DFT results

| formula | space group | system | functional | remark | work function φ [eV] |
|---|---|---|---|---|---|
| ZrTa3Ga2 | Fmm2 | (110) surface, 6.7 Å film | AM05 | - | 3.73 |
| Mg5TiIr6 | - | (001) film, about 13 Å thick ({110} on the underlying cubic axes), with In for the outermost Mg | SOGGA | - | 4.31 |
| Y6C2PS3 | C2/m | (010) face, 5.6 Å slab | vdW-DF2 | - | 2.56 |
| La3FeC3 | Cmcm | (001) face, 5.4 Å slab | HSE06 | doubtful | 2.34 |
| TiV3 | Cmcm | (001) face, 8.4 Å slab | HSE06 | - | 4.61 |
| NbSn | Cmcm | (010) face, 10.2 Å slab | PBEsol | - | 4.50 |
| Pt3TeSe5 | - | Bi_Te in a sheet, on 1 of 4 sublattice sites | r²SCAN | doubtful | 5.71 |
| Sr2Pd2Ag | P4/mbm | (100) face, 11.1 Å slab | HSE06 | - | 2.31 |